Computed values

## reactant complex of the gas-phase abstraction ScCp2Cl + SiH3 → ScCp2 + SiH3Cl, doublet
r2SCAN-D4//ωB97X-D3(BJ) results
remark: not checked against measurements
H_rel (298 K, separated reactants as zero): -44.1 kJ/mol

## freestanding (0001)-oriented film of wurtzite GaN (P63mc, 6 cation layers thick), 2×2 cell, with 2 × (OH⁻ added on the positive face and H⁺ added on the negative face) per 35 Å² cell
r2SCAN+rVV10 results
remark: not checked against measurements; unsure, as the film's gap is nearly or fully closed in r2SCAN+rVV10; sensitive to the arrangement of H
vacuum level of the positively polarized surface relative to the negatively polarized surface: -3.01 eV

## B substituting for Si at the Σ9 (221)[1-10] symmetric tilt grain boundary in diamond-cubic Si, substituting for Si 0.7 Å from the boundary plane, charge 0, one solute atom per 1.33 nm²
r2SCAN results
remark: not checked against measurements; its zero is rough, as the thin grains aren't like the bulk; a carrier is delocalized, so it depends on the cell's size
E_seg relative to a substitutional site in bulk Si (negative if bound): 0.05 eV

## silicon interstitial in amorphous ZrB₂, relaxed from the largest voids, mean over sites
r2SCAN results
remark: not checked against measurements; a learned potential made the glass
E_sol (ref. bulk Si): 0.37 eV

## gas-phase ligand exchange WOCl₄ + CH₃CH(CH₃)OH → WO(CH₃CH(CH₃)O)Cl₃ + HCl
transition-state theory with Eckart tunneling on PW6B95-D3(BJ)//ωB97X-D3(BJ) results
remark: the same calculation in ωB97M-V missed its lab check on rates; overstated, as the saddle lies below the reactants
decadic logarithm of the reaction rate constant in cm³ per molecule per second at 100 °C in the high-pressure limit: -14.5
decadic logarithm of the reaction rate constant in cm³ per molecule per second at 200 °C in the high-pressure limit: -14.7
decadic logarithm of the reaction rate constant in cm³ per molecule per second at 300 °C in the high-pressure limit: -14.7
decadic logarithm of the reaction rate constant in cm³ per molecule per second at 400 °C in the high-pressure limit: -14.8

## ordered Hf₀.₅Zr₀.₅O₂ (space group No. 7), (Al(Hf) + Si(Hf)) complex, polar orthorhombic phase, Hf and Zr in alternate (001) planes, charge -1, C1 symmetry, local vibrational mode: the 3rd highest of 3
r2SCAN results
fraction of the mode's kinetic energy localized on the defect's Si atom: 0.40
modal KE fraction (O neighbour, 1.66 Å from defect Si): 0.36
modal KE fraction (O neighbour, 1.68 Å from defect Si): 0.08
modal KE fraction (O neighbour, 1.65 Å from defect Si): 0.04

## CuCl(110) surface, reaction Cu* + Cl* + CH3SH(g) → Cu(SCH3)* + HCl(g) at a top Cu atom (originally bonded to 3 Cl), 1.60 nm² cell
ωB97M-V//r2SCAN+rVV10 results
remark: not checked against measurements; the whole slab distorted, so it may not be the real surface
ligand-uptake reaction energy: -0.25 eV

## gaseous RuH(GeH3)(dmbd)(CO)2, dmbd: 2,3-dimethylbutadiene
ωB97X-D3(BJ) results
total dipole moment: 3.03 D

## Si-doped AlAs (F-43m, 6.8×10²⁰ cm⁻³, 3.12% of As sites substituted), periodic array of neutral dopants, at the undoped r2SCAN lattice, no spin-orbit coupling
r2SCAN results
remark: not checked against measurements
relative band velocity at E_F (doped/undoped, with the dopant-array band-folding correction): 1
spectral weight of the unfolded band at the Fermi surface: 70 %
Si character of the band at the Fermi surface: 12 %
site-projected band weight at the Fermi surface (replaced atom, before doping): 2.6 %

## Ta3N5 (space group Cmcm), Se on N's site, on the 8f site with 3 Ta neighbours at a mean 2.01 Å
r2SCAN with HSE06 band edges results
remark: a further charge may be stable; this method missed its lab check
highest stable charge state: 5 e
lowest charge state that is stable: 0.00 e

## TaH2Cp2 adsorbed on N-terminated ε-TaN(10-11)
rev-vdW-DF2 results
remark: this method missed its lab check; an adsorbate's ring lies on the surface, and has nearly left its metal
formation energy relative to Ta(s), CH₄(g) and H₂(g): 7.06 eV

## α-quartz SiO₂(0001), F coverage 9.7 nm⁻², following replacement of 2.1 O nm⁻² with 2 F per replaced O, 1.44 nm² cell
r2SCAN+rVV10 results
change in the vacuum level from the unmodified surface, with potentials aligned deep in the slab: 0.02 eV

## one NO molecule on monolayer h-BN (free-standing) with a bicyclic 10-atom pore, one H on each of its 8 edge atoms, the relaxed defect's two sides differ, and one is called the upper
transition-state theory on HSE06-D3(BJ) on r2SCAN+rVV10 geometries results
remark: not checked against measurements; rough, by a factor of ten or more; no tunnelling
log10 of the permeation rate per pore in s⁻¹ from the gas at 1 bar and 25 °C: 2.0
log10 of the permeation rate per pore in s⁻¹ from the gas at 1 bar and 400 °C: 4.4

## RuAl (space group Pm-3m), kink in the step along [1-11] on the (110) surface, unreconstructed, from the vicinal (10 7 -2) surface with kinks 12.0 Å apart and terraces 8.9 Å wide, the sort of kink that has 0.5 fewer Al atoms than the crystal and its terraces would have
PBEsol results
remark: may include a rearrangement that the flat terrace's cell can't make
reduction in kink energy due to relaxation: 226 meV

## amorphous indium-zinc oxide (1:1 In:Zn), O atom (neighbours Zn at 1.90 Å (which has 4 O), Zn at 1.99 Å (5 O), In at 2.03 Å (4 O); 3.15 Å from the defect) at an O vacancy holding one H (charge +1; as H on metal; the missing O was bonded to 1 In and 2 Zn; nearest metals Zn at 1.8 Å, Zn at 1.9 Å, In at 2.4 Å, In at 3.4 Å and Zn at 3.5 Å)
HSE06 on r2SCAN geometries results
remark: such values missed their lab check; a learned potential made the glass
C_Q(¹⁷O): -3.60 MHz
η (EFG): 0.75

## reaction Ir(EtCp)(cod)* + O* → Ir(cod)* + cyclo[C(CH2CH3)(O)CHCHCHCH]* on Ir(100), cod: 1,5-cyclooctadiene
optB88-vdW//rev-vdW-DF2 results
remark: this method puts whole depositions too far uphill
ΔE of reaction with adsorbates at infinite separation: -3.21 eV

## ZnTe (space group F-43m), Ge on Zn's site, net spin 1 μB at charge +1 and 0 μB at charge 0
HSE06 results
charge-state transition level (0/+) referenced to the VBM: 0.84 eV
charge-state transition level (0/+) under the CBM: 1.40 eV

## amorphous indium-zinc oxide (1:2 In:Zn), Zn atom (bonded to 4 O; 2.63 Å from the defect) at interstitial H (charge -1; as a hydroxyl; nearest metals Zn at 2.2 Å, In at 2.5 Å, Zn at 2.5 Å, Zn at 2.6 Å and Zn at 2.7 Å)
LAK on r2SCAN geometries results
remark: such values missed their lab check; a learned potential made the glass; it may ionize in a larger cell; metals trap two of the electrons, and in HSE06 such forms are almost never as stable as charge +1; includes a lasting rearrangement of the glass
QCC C_Q for Zn-67: 22.8 MHz

## the second transition state in the aqueous cleavage of the Ge-O bond of Ge(OH)3-OGe(OH)3 (a cluster model of GeO2) by H3PO4, 4 further explicit waters, etchant at 1 mol/L, associative path; at this point: H transfer
ωB97M-V/SMD//B3LYP-D4 results
Wiberg bond index of the Ge–O bond to the leaving group: 0.42
intrinsic atomic orbital partial charge on the central germanium atom: 1.74 e
leaving O atom charge (IAO): -0.84 e

## Al on Si's site near the interface of SiO2 on the polar faces of Al0.25Ga0.75N, 5.9 Å into the amorphous SiO2 from interface 1, the metal face, (0001), of Al0.25Ga0.75N against SiO2, at a site bonded to 4 O
HISS results
remark: one site in one model; shallow levels aren't counted
q(E_F = E_VBM), Al₀.₂₅Ga₀.₇₅N: 1 e
stable charge q at the Al₀.₂₅Ga₀.₇₅N conduction-band edge Fermi level position: -1 e

## PtAl₂ (space group No. 225), fluorite-type structure, in uniaxial strain normal to (100), lateral lattice held
r2SCAN results
remark: past the first instability in r2SCAN
lowest vibrational frequency of a small supercell strained 27% in tension (rigid translations removed, imaginary shown as negative): -1.34 THz
lowest vibrational frequency of a small supercell strained 30% in tension (rigid translations removed, imaginary shown as negative): -2.38 THz
lowest vibrational frequency of a small supercell strained 33% in tension (rigid translations removed, imaginary shown as negative): -3.06 THz
lowest vibrational frequency of a small supercell strained 36% in tension (rigid translations removed, imaginary shown as negative): -3.58 THz

## zincblende Si₀.₅Ge₀.₅, (v(Ge) + v(Ge)) complex, an ordered alloy, net spin 1 μB at charge -1 and 0 μB at charge -2
HISS results
remark: the same atoms are lower as another defect; from an extrapolated curve; such barriers missed their lab check, and real ones can be far lower
classical thermal barrier for electron capture from the 1D configuration-coordinate model, starting charge state -1: 0.02 eV

## hydroxylated monoclinic HfO2(-111), with 2.3 terminal OH and 2.3 bridging OH per nm², surface O atom (bonded to H and Hf, and to Ta of the adsorbate; 0.1 Å above the adsorbate-free surface's top heavy atom) beside the adsorbed product of the step O-H* + Ta(NMe2)5 → O-Ta(NMe2)4* + HNMe2, coverage 0.76 per nm²
PBEsol ΔSCF on r2SCAN+rVV10 geometries results
remark: its lab check passed, but had no case like this; the product may have lower forms
BE(O 1s) relative to E_vac of the surface prior to adsorption (single-line experimental calibration): 536.56 eV
XPS chemical shift of O 1s from the substrate component: 1.21 eV

## β-Si₃N₄, (C(Si) + Ti(Si)) complex, charge 0, atom: C with 4 N at 1.47 to 1.55 Å, part of the defect
r2SCAN results
ground-state Bader charge of C: 1.25 e

## a-InGaZnO (In:Ga:Zn = 5:1:6), O atom (bonded to 2 In and 2 Zn; 2.93 Å from the defect) at an O vacancy holding two H (charge 0; as two H on metals; the missing O was bonded to 4 Zn; nearest metals Zn at 1.9 Å, Zn at 1.9 Å, Zn at 1.9 Å, Zn at 2.2 Å and Ga at 3.5 Å)
LAK on r2SCAN geometries results
remark: such values missed their lab check; a learned potential made the glass
C_Q(¹⁷O): -1.50 MHz

## Mg-substituted wurtzite ZnS (50% cation-site substitution), stress-free, one quasi-random Zn24Mg24S48 cell
LDA results
remark: not checked against measurements
a lattice parameter: 3.857 angstrom
lattice constant c: 6.267 angstrom

## gas-phase conversion of SiCl(CH₃)₂(NH₂) to SiCl(CH₃)(NH₂)₂ via protonolysis by NH₃ with release of CH₄
transition-state theory with Eckart tunneling on r2SCAN-D4//ωB97X-D3(BJ) results
remark: the same calculation in ωB97M-V missed its lab check on rates
decadic logarithm of the reaction rate constant in cm³ per molecule per second at 100 °C in the high-pressure limit: -35.8
decadic logarithm of the reaction rate constant in cm³ per molecule per second at 200 °C in the high-pressure limit: -31.3
decadic logarithm of the reaction rate constant in cm³ per molecule per second at 300 °C in the high-pressure limit: -28.3
decadic logarithm of the reaction rate constant in cm³ per molecule per second at 400 °C in the high-pressure limit: -26.1

## initially bare Al(110), then modified (added O: 1.1 per nm²), recoil ejection of O from the surface, kick along the outward normal to the O atom, which has 3 O-Al bonds to the surface and is outermost, 0.90 nm² cell at 0 K, one trajectory after a recoil of 9.075 eV
r2SCAN molecular dynamics results
O restoring force (t = 5.24 fs): 3.15 eV/Å
O restoring force (t = 10.98 fs): 4.32 eV/Å
O restoring force (t = 16.57 fs): 4.20 eV/Å
O restoring force (t = 24.68 fs): 2.16 eV/Å
O restoring force (t = 34.31 fs): 1.60 eV/Å
O restoring force (t = 47.81 fs): 1.06 eV/Å

## θ-Al₂O₃, (Hᵢ + Hᵢ) complex, charge -1, spin 1/2, about C1 symmetry, nucleus: H with 1 O at 1.50 Å, part of the defect and with the most spin
HSE06 results
remark: this charge is never the stable one
smallest-magnitude principal value of the ¹H hyperfine tensor: 831 MHz
intermediate-magnitude principal value of the ¹H hyperfine tensor: 844 MHz
largest-magnitude principal value of the ¹H hyperfine tensor: 866 MHz

## zircon-type HfSiO₄, Fe(Hf) center, charge 0, spin 3, about C1 symmetry, nucleus: Si with 4 O at 1.59 to 1.67 Å, 3.28 Å from the atom with the most spin
r2SCAN on HSE06 geometries results
remark: the ground state is unsure; the isotropic part lacks core polarization
Si-29 contact hyperfine constant: 4.40 MHz
axial component b of the ²⁹Si hyperfine tensor (A∥ = a + 2b): -0.32 MHz

## N_O near the a-Al₂O₃/a-InGaZn₄O₇ interface, 1.0 Å into the amorphous InGaZn4O7 from interface 1, at a site bonded to 1 Al + 2 Ga + 1 Zn, Fermi level at the VBM of amorphous InGaZn4O7, against N2 molecules and O2 molecules
HISS results
remark: one site in one model; includes a wider rearrangement of the stack; not converged with the cell's size; not checked against measurements
formation energy for a defect charge of +4: -1.78 eV

## InGaZnO₄ (amorphous, surface OH: 6.9 nm⁻²), band of the bend of OH bonded to Ga and In (mixed with the antisymmetric deformation of SiH3 bonded to O; the higher in wavenumber of 2 such; 2 modes per cell) at the reacting site before the step O-H* + O-SiH3* → (O)2SiH2* + H2 (earlier: SiH3(NiPr2) binds at O-H and loses NiPr2 as HNiPr2), 1.2 nm² cell
r2SCAN+rVV10 results
remark: such values missed their lab check in r2SCAN+rVV10; one small patch, and a learned potential made the glass
intensity-weighted centroid of the harmonic frequencies: 974 cm⁻¹
harmonic frequency ω of the deuterated analog (D for H): 719 cm⁻¹